Calculated properties

Task: estimate the r2SCAN result for ZrCuIn (space group F-43m).
Answer: B0 110 GPa